compound & space group & case & theory & result \\
\hline
Ti2Ag3 & I4/mmm & - & r2SCAN meta-GGA & lattice parameter along the a axis 3.399 angstrom; lattice parameter c 14.87 angstrom; crystallographic density D$_{x}$ 8.107 g/cm3; mean nearest-neighbor separation 2.825 angstrom; shortest Ag–neighbor distance in the first coordination shell 2.824 angstrom; largest Ag–ligand distance in the first coordination shell 2.979 angstrom \\
BeMnS2 & I-42d & at 4.5 GPa & LAK & strong optical absorption onset E$_{onset}$ at 10 μm⁻¹ 3.357 eV; reflectance at 589 nm 17.94 %; refractive index at a wavelength of 589 nm 2.470; extinction coefficient at 589 nm 0.000; refractive index at a wavelength of 193 nm 2.460; extinction coefficient at 193 nm 1.249 \\
MgZnPb$_{4}$Sn$_{2}$Se$_{4}$S$_{4}$ & Pm & under 2 GPa & HSE06 hybrid DFT & calculated E$_{gap}$ 0.5 eV \\
Rb$_{2}$UO$_{4}$ & Cmmm & - & r2SCAN meta-GGA & lowest zone-center optical phonon frequency (negative if imaginary) 48.93 1/cm; average high-frequency dielectric constant 2.751; long-wavelength refractive index n$_{∞}$ averaged over polarisation directions 1.659 \\